When Li2CdZnP2 (space group R3m) (-1% biaxial strain in the (0001) plane) is calculated with DFT (PBEsol), the strain energy is 1.633 meV atom⁻¹ and the mean in-plane stress σ_∥ (positive = tensile) is -1.495 GPa.